LAK on r²SCAN geometries gives an In atom (bonded to 6 O; 3.02 Å from the defect) at an O vacancy holding one H (charge -1; as H on metal; the missing O was bonded to 3 In and 1 Ga; nearest metals Ga at 1.5 Å, In at 2.4 Å, In at 2.4 Å, In at 2.5 Å and Ga at 3.6 Å) in amorphous In-Ga mixed oxide with a molar In-to-Ga ratio of 1:1 (remark: such values missed their lab check, which had only other elements; a learned potential made the glass; it may ionize in a larger cell; metals trap two of the electrons, and in HSE06 such forms are almost never as stable as charge +1) a quadrupole coupling C_Q of ¹¹⁵In of 204 MHz.
DFT (r2SCAN) predicts that an In atom (bonded to 6 O; 3.79 Å from the defect) at an O vacancy (charge 0; the missing O was bonded to 3 In; nearest metals In at 1.7 Å, In at 2.1 Å, In at 3.4 Å, In at 3.6 Å and In at 3.8 Å) in amorphous In-Zn mixed oxide with a molar In-to-Zn ratio of 2:1 (remark: such values missed their lab check, which had only other elements; a learned potential made the glass; it may ionize in a larger cell; the sign means little, as η is near 1) has a quadrupole coupling C_Q of ¹¹⁵In of -122 MHz and a field-gradient asymmetry η of 0.95.
DFT (r2SCAN) predicts that an In atom (bonded to 5 O; 3.76 Å from the defect) at interstitial H (charge -1; as H on metal; nearest metals In at 1.8 Å, Ga at 2.5 Å, Ga at 2.8 Å, Ga at 2.9 Å and Ga at 3.0 Å) in amorphous In-Ga mixed oxide with a molar In-to-Ga ratio of 2:1 (remark: such values missed their lab check, which had only other elements; a learned potential made the glass; usually not the lowest form at this charge; includes a lasting rearrangement of the glass) has a quadrupole coupling C_Q of ¹¹⁵In of 186 MHz and a field-gradient asymmetry η of 0.32.
HSE06 on r²SCAN geometries predicts that an In atom (bonded to 5 O at 2.09 to 2.21 Å) in a-InGaZnO (In:Ga:Zn = 3:1:1) (defect-free, quenched sample 7) (remark: such values missed their lab check, which had only other elements; a learned potential made the glass) has a quadrupole coupling C_Q of ¹¹⁵In of 291 MHz.